First-principles data

Compound & Symmetry & Method & Modulus of rigidity (G) [GPa] & Elastic modulus [GPa] \\
\hline
CaRh2Si2 & I4/mmm & DFT-r2SCAN & 84 & 207 \\